Calculated properties

[HSE06] TiTaNiAu (P4mm), (110) surface, 4.5 Å film (remark: doubtful: it includes the strain energy of another functional's geometry): surface energy = 2.10 J/m2
[r2SCAN+SOC] Rh2WMg (P4/mmm), (110) surface, 4.0 Å thin film: surface energy = 2.32 J/m2